DFT results

Crystal & System & Method & Remark & Result \\
\hline
reaction MoH2(EtCp)2* → MoH2(cyclo[C(CH2CH2)CHCHCHCH])(EtCp)* + H* on Mo(110) & - & optB88-vdW//rev-vdW-DF2 & the same calculation in rev-vdW-DF2 missed its lab check; it probably has a faster way to split & activation barrier from the adsorbed reactant 0.79 eV; energy of the transition state relative to the gas-phase reactant -3.80 eV \\
reaction Ta((CH3)3CN)(N(CH3)2)* → Ta(N(CH3)2)* + (CH3)3CN* on N-terminated ε-TaN(10-11) & - & rev-vdW-DF2 & this method missed its lab check; the saddle has no imaginary mode on a rigid slab & activation barrier from the adsorbed reactant 0.99 eV \\
CH2CHCHCHO* dissociation to CH2CHCHCO* + H* at the (0001) surface of ruthenium & - & RPBE//rev-vdW-DF2 & - & activation barrier from the adsorbed reactant 0.27 eV \\
surface reaction CH3C(C)(CH3)NH2_ads → CH3C(CH3)NH2_ads + C_ads over Rh(111) & - & optB88-vdW//rev-vdW-DF2 & the same calculation in rev-vdW-DF2 missed its lab check; the barrier may be too low, as DFT didn't follow the whole path & activation barrier from the adsorbed reactant 1.06 eV \\
SiCl2I* → SiCl2* + I* on the Si-terminated NiSi2(111) surface & - & optB88-vdW//rev-vdW-DF2 & the same calculation in rev-vdW-DF2 missed its lab check & activation barrier from the adsorbed reactant 0.77 eV \\
SiCl3F* decomposition to SiCl2F* + Cl* on the Si termination of C49-TiSi2(021) in the a < c < b cell setting & - & optB88-vdW//rev-vdW-DF2 & the same calculation in rev-vdW-DF2 missed its lab check; the saddle is mainly another motion than the bond's breaking & activation barrier from the adsorbed reactant 0.54 eV; energy of the transition state relative to the gas-phase reactant 0.09 eV \\
BN* + * → B* + N* on Ir(111), with * a surface site & - & r2SCAN+rVV10//rev-vdW-DF2 & the same calculation in rev-vdW-DF2 missed its lab check & activation barrier from the adsorbed reactant 1.10 eV \\
OCHC(O)O* dissociation to OC(O)CO* + H* at the (111) surface of copper & - & r2SCAN+rVV10//rev-vdW-DF2 & the same calculation in rev-vdW-DF2 missed its lab check & activation barrier from the adsorbed reactant 1.04 eV \\
the reaction SiH2CH2CHCH2* → CH2CHCH2* + SiH2* on Si-terminated CoSi2(111) & - & optB88-vdW//rev-vdW-DF2 & the same calculation in rev-vdW-DF2 missed its lab check & activation barrier from the adsorbed reactant 0.25 eV \\
the reaction CH2C(C)CH* → CH2CC* + CH* on Al-terminated RuAl(100) precovered with 1.9 tmm per nm² & 1.07 nm² cell, tmm: trimethylenemethane & optB88-vdW//rev-vdW-DF2 & the same calculation in rev-vdW-DF2 missed its lab check on clean surfaces' barriers; the barrier may be far too high, as the path may not begin at the reactant's lowest pose & activation barrier from the adsorbed reactant 1.46 eV; reverse activation barrier from the separately adsorbed products 1.28 eV; energy of the transition state less that on the clean surface, both relative to the gas 0.09 eV \\
SiClF2* → SiF2* + Cl* on the Si-terminated NbSi2(10-12) surface & - & RPBE//rev-vdW-DF2 & - & activation barrier from the adsorbed reactant 0.20 eV \\
elementary step C2H4* + * → CH2CH* + H* on tetragonal MoSi2(112) with Si termination & - & optB88-vdW//rev-vdW-DF2 & the same calculation in rev-vdW-DF2 missed its lab check; the surface itself rearranges & activation barrier from the adsorbed reactant 1.26 eV; energy of the transition state relative to the gas-phase reactant -0.03 eV \\
surface reaction cyclo[CH(CH2CH3)CH2CH2CH2CH2]* → cyclo[C(CH2CH3)CH2CH2CH2CH2]* + H* on a δ-Ni2Si(100) surface terminated by Ni (axes chosen so that b < a < c) & - & optB88-vdW//rev-vdW-DF2 & the same calculation in rev-vdW-DF2 missed its lab check & activation barrier from the adsorbed reactant 1.02 eV; energy of the transition state relative to the gas-phase reactant 0.03 eV \\
loss of one H atom from adsorbed CH3CH2CH2CH to the N/Ti-terminated TiN(100) surface, leaving CH3CH2CH2C* and H* & - & RPBE//rev-vdW-DF2 & - & activation barrier from the adsorbed reactant 1.12 eV \\
CH2(ads) → CH(ads) + H(ads) on Si-terminated RhSi(011) (MnP type, axes b < a < c) & - & rev-vdW-DF2 & this method missed its lab check & activation barrier from the adsorbed reactant 1.33 eV \\